* ordered W0.5Mo0.5Co3 (#187), (0001)-plane biaxial strain: -1%: LDA density of states within about 0.2 eV of the Fermi level 0.997 states/eV per atom, spin polarisation near the Fermi level 0.70 %, largest spin moment on one atom 0.156 μB
* HfZr2C3 (#164): WC density of states within about 0.2 eV of the Fermi level 0.149 states/eV per atom